Computed values

θ-alumina (C2/m), vacancy–F complex (Vac_O–F_O), charge 0, spin 1/2, on the O site with 3 Al at a mean 1.83 Å and the O site with 3 Al at a mean 1.79 Å, about C1 symmetry, nucleus: Al with 3 O at 1.78 to 1.84 Å and 1 Al at 2.46 Å, 2.46 Å from the atom with the most spin | HSE06 | quadrupole coupling eQVzz/h of ²⁷Al 13.1 MHz | field-gradient asymmetry η 0.72 | net spin on the atom (in its Voronoi cell) 0.151 electrons | net s spin on the atom (in its PAW sphere) 0.029 electrons | net p spin on the atom (in its PAW sphere) 0.032 electrons | net d spin on the atom (in its PAW sphere) 0.012 electrons
wurtzite AlN (P63mc), Ge on Al's site next to interstitial H, charge -1, spin 1/2, about Cs symmetry, nucleus: Al with 4 N at 1.84 to 1.91 Å, 3.3 Å from the atom with the most spin, mean of 2 alike | PBEsol on HSE06 geometries (remark: this charge is never the stable one) | quadrupole coupling eQVzz/h of ²⁷Al -4.69 MHz | net spin on the atom (in its Voronoi cell) 0.005 electrons